DFT results

An N dangling bond (backed by two Al and one Ga) (charge -1; 1.1 Å into the Al0.25Ga0.75N from the interface at the N face (000-1) of Al0.25Ga0.75N; nearest its centre are N at 0.0 Å, Al at 1.8 Å and Al at 1.8 Å) in a stack of Al₀.₂₅Ga₀.₇₅N with SiO₂ films on its polar faces was studied in PBEsol on HSE06 geometries (remark: atoms' shifts narrowly missed their lab check; one small model of the interface), where its defect-induced N 1s core-level binding-energy shift without final-state effects, for an individual atom 3.1 Å from the defect centre equals -0.48 eV, its defect-induced O 1s core-level binding-energy shift without final-state effects, for an individual atom 3.1 Å from the defect centre equals -0.77 eV, its mean initial-state N 1s core-level shift (CLS) in binding energy due to the defect for 3 atoms at 3.2 Å from its centre equals -0.46 eV, its defect-induced O 1s core-level binding-energy shift without final-state effects, for an individual atom 3.2 Å from the defect centre equals -0.62 eV, its mean initial-state N 1s core-level shift (CLS) in binding energy due to the defect for 2 atoms at 3.3 Å from its centre equals -0.48 eV and its defect-induced Si 2p core-level binding-energy shift without final-state effects, for an individual atom 3.5 Å from the defect centre equals -0.55 eV.
Within PBEsol on HSE06 geometries, a Si dangling bond (backed by three N) with Al in place of the Si (charge 0; 1.8 Å into the amorphous Si3N4 from the interface; nearest its centre are Al at 0.0 Å, N at 1.8 Å and N at 1.8 Å) in a stack of SiO₂ film on Si₃N₄ (remark: atoms' shifts narrowly missed their lab check; one small model of the interface) is found to have an initial-state N 1s core-electron binding energy shift (ΔCEBE) induced by the defect on one atom lying 1.8 Å from its centre, the 3rd of 3 classes at that radius from highest to lowest value of -0.39 eV, a defect-induced N 1s core-level binding energy shift (initial-state approximation, single atom at 1.8 Å from the defect centre, 2nd highest in value of 3 groups there) of -0.26 eV, an initial-state N 1s core-level shift (CLS) in binding energy due to the defect for a single atom at 1.8 Å from its centre (highest in value of 3 inequivalent sites there) of -0.09 eV, a defect-induced Si 2p core-level binding-energy shift without final-state effects, for an individual atom 2.8 Å from the defect centre of -0.03 eV, a mean initial-state Si 2p core-level shift (CLS) in binding energy due to the defect for 2 atoms at 2.9 Å from its centre of -0.04 eV and a defect-induced O 1s core-level binding-energy shift without final-state effects, for an individual atom 3.2 Å from the defect centre of 0.22 eV.
Within PBEsol on HSE06 geometries, a Si dangling bond (backed by three N) (charge +1; 0.6 Å into the amorphous Si3N4 from the interface at the N face (000-1) of GaN; nearest its centre are Si at 0.0 Å, N at 1.7 Å and N at 1.8 Å) in a stack of GaN with Si₃N₄ films on its polar faces (remark: atoms' shifts narrowly missed their lab check; one small model of the interface) is found to have a defect-induced initial-state N 1s binding-energy shift for one atom 3.2 Å from the defect center (lower-valued of 2 site types at that distance) of 0.35 eV, a defect-induced initial-state N 1s binding-energy shift for one atom 3.2 Å from the defect center (higher-valued of 2 site types at that distance) of 0.42 eV and a defect-induced N 1s core-level binding-energy shift without final-state effects, for an individual atom 3.4 Å from the defect centre of 0.23 eV.
An N vacancy (charge +1; 3.3 Å into the Al0.25Ga0.75N from the interface at the N face (000-1) of Al0.25Ga0.75N; nearest its centre are Ga at 1.8 Å, Ga at 1.9 Å and Ga at 2.1 Å) in a stack of Al₀.₂₅Ga₀.₇₅N with Si₃N₄ films on its polar faces was studied in PBEsol on HSE06 geometries (remark: atoms' shifts narrowly missed their lab check; one small model of the interface), where its mean defect-induced chemical shift of the nitrogen 1s binding energy (initial state, 2 atoms, lower-valued of 2 environments at 3.1 Å from the defect centre) equals 0.45 eV, its defect-induced initial-state N 1s binding-energy shift for one atom 3.1 Å from the defect center (higher-valued of 2 site types at that distance) equals 0.51 eV, its mean defect-induced chemical shift of the nitrogen 1s binding energy (initial state, 2 atoms, lower-valued of 2 environments at 3.2 Å from the defect centre) equals 0.37 eV, its defect-induced initial-state N 1s binding-energy shift averaged over 2 atoms 3.2 Å from the defect center (higher-valued of 2 site types at that distance) equals 0.43 eV, its mean initial-state N 1s core-level shift (CLS) in binding energy due to the defect for 3 atoms at 3.3 Å from its centre equals 0.49 eV and its defect-induced Ga 2p core-level binding-energy shift without final-state effects, for an individual atom 3.3 Å from the defect centre equals 0.29 eV.